Formula; Space group; System; Method; Result
ReSi8W3; P4/mmm, no. 123; -; r2SCAN; formation energy per atom -0.29 eV/atom
GdSn2TaV8O28; Pc; -; r2SCAN; average volume per atom 17.2 Å³ per atom
Be2O7PbSi2; Pmn2_1, no. 31; -; r2SCAN; bulk modulus B_0 79 GPa
GeSnY (041) surface; Cmcm, no. 63; -; r2SCAN; work function Φ 4.30 eV
Bi3Ca2F20K3Sr2 (131) surface; Cmmm, no. 65; -; r2SCAN; specific surface energy 0.39 J/m^2
Th3ZrNi4Sn4; P-43m; -; r²SCAN+rVV10; average volume per atom 22.2 Å³ per atom
double perovskite Ba2LiO6Os (110) surface; -; -; r2SCAN; work function Φ 4.33 eV
Au2Zr; I4/mmm, no. 139; non-spin-polarized; r2SCAN; bulk modulus B_0 159 GPa